Calculated properties

Zn5In2TeSe7 in Cm; HSE06; energy relative to the composition-weighted average of Zn₅In₂Se₈ and Zn₅In₂Te₈ in their I4̄m2 forms: 8.835 meV/atom